DFT results

[DFT-r2SCAN] YMnFeSi2 (I-4m2), (100) slab, 3.8 Å thick film: electronic DOS in a window of about ±0.2 eV centered on the Fermi energy = 0.634 states/eV per atom, spin polarization around the Fermi energy = -26.47 %, largest local spin magnetic moment μ_spin = 3.545 Bohr magnetons
[DFT (LDA)] ZrIr (Cmcm): electronic DOS in a window of about ±0.2 eV centered on the Fermi energy = 0.387 states/eV per atom
[DFT-HSE06] Ti2WAl (P4/mmm): electronic DOS in a window of about ±0.2 eV centered on the Fermi energy = 0.404 states/eV per atom, average Fermi velocity = 5.228 10⁵ m/s
[DFT-PBEsol] MgZnO2, (001) film, thickness ≈ 12 Å, indexed as {110} in the underlying cubic cell, Cu substituted for the outermost Zn: electronic DOS in a window of about ±0.2 eV centered on the Fermi energy = 0.419 states/eV per atom, spin polarization around the Fermi energy = -28.41 %, largest local spin magnetic moment μ_spin = 0.324 Bohr magnetons
[MS-B86bl] TiPdSi (P-62m), (10-10) slab, 9.2 Å thick film: electronic DOS in a window of about ±0.2 eV centered on the Fermi energy = 0.830 states/eV per atom
[DFT-HSE06] Ca2AuGa (P4/mmm), (110) surface, 10.1 Å film: electronic DOS in a window of about ±0.2 eV centered on the Fermi energy = 0.461 states/eV per atom
[DFT-r2SCAN] Ti2Co2NiSi4 (P-3m1), (11-20) surface, 3.8 Å film: electronic DOS in a window of about ±0.2 eV centered on the Fermi energy = 0.614 states/eV per atom
[DFT (LDA)] Zr2Co2Sn (Cmmm), (110) slab, 11.2 Å thick film: electronic DOS in a window of about ±0.2 eV centered on the Fermi energy = 0.994 states/eV per atom